Computed values

rev-vdW-DF2//r²SCAN+rVV10 gives the reaction PH3(g) → PH2* + H* (dissociative adsorption) at the two atoms of the upper terrace's last dimer (bare Si and bare Si) on clean Si(001)-2×1 with rebonded SB steps (4.73 nm² cell) (remark: r2SCAN+rVV10 missed its lab check on barriers; a bare dimer is flat rather than buckled in some state; a structure isn't fully relaxed; other bonds change too; the steps were kept buckled, though a level form with spins is lower in some methods) a ΔE‡_rev of 1.68 eV.